monoclinic CdPb3SeTe3 (space group #8), (010) facet, d_slab = 11.0 Å by HSE06 hybrid DFT => EA 3.84 eV
rhombohedral potassium hexafluoroiridate(V) (space group #166), (11-20) facet, d_slab = 11.4 Å by HSE06 hybrid DFT => EA 7.02 eV
SrZnSi (space group P63/mmc), (11-20) surface, 8.5 Å film by r²SCAN+D3(BJ) => EA 2.98 eV
orthorhombic sodium carbide (space group #71), (010) facet, d_slab = 10.8 Å by HSE06 hybrid DFT => EA 1.47 eV